{"formula": "AsCa2O7P", "sg": "No. 8", "case": "n-type carriers", "xc": "HSE06 + spin-orbit coupling", "S (600 K, doping 1e+18 cm⁻³) [μV/K]": -507, "S (600 K, doping 1e+19 cm⁻³) [μV/K]": -311, "S (600 K, doping 1e+20 cm⁻³) [μV/K]": -134}